First-principles data

formula  symmetry  case  theory  remark  Sn–Se nearest-neighbour bond length for charge +4 [angstrom]  displacement of Sn from the lattice site in charge state +4 [angstrom]  Sn–Se nearest-neighbour bond length for charge +3 [angstrom]  displacement of Sn from the lattice site in charge state +3 [angstrom]  Sn–Se nearest-neighbour bond length for charge 0 [angstrom]  displacement of Sn from the lattice site in charge state 0 [angstrom]
rhombohedral Bi2Se3  R-3m  Sn on Se's site, on the 6c site with 3 Bi neighbours at a mean 2.85 Å  DD-RSH-CAM  this charge state isn't settled  2.68  1.33  2.70  1.28  2.75  0.62